Simulation summary

compound & space group & case & functional & result \\
\hline
tetragonal yttrium tetraboride (YB₄) & P4/mbm & - & Meep, on r2SCAN & wire-grid PER at 365 nm 17.7 dB; wire grid polarizer transmission (365 nm) 69 % \\
orthorhombic Au₂Ta & Cmcm & (010)-oriented surface & r2SCAN+rVV10 & γ_surf 1.71 J/m2 \\
cubic Cu₄PbCsBr₇ & F4̄3m & - & r2SCAN+rVV10 & volumetric mass density 5.10 g/cm3; energy relative to competing phases 40 meV atom⁻¹; cohesion energy 3.12 eV atom⁻¹ \\
monoclinic Tb₅PbTe₅ & C2/m & (010)-oriented surface & r2SCAN+rVV10 & electron work function 3.64 eV \\
orthorhombic TiSrTl₂Se₄ & P2₁2₁2 & - & HSE06 & computed minimum direct energy gap 2.49 eV; computed band gap with SOC 2.16 eV \\
rhombohedral ZnMg₄S₅ & R3m & - & HSE06 & net magnetization 0.00 Bohr magnetons per atom \\
monoclinic tantalum triselenide (TaSe₃) & P2₁/m & - & r2SCAN & spectral width of the hyperbolic region 0.11 eV; chroma √(a*² + b*²) 8; CIELAB lightness 70; a* 4; CIELAB b* 7; lowest principal plasma energy 0.69 eV \\
rhombohedral AlOs₄Zr₃ & R3̄m & - & r2SCAN & computed bandgap 0.00 eV \\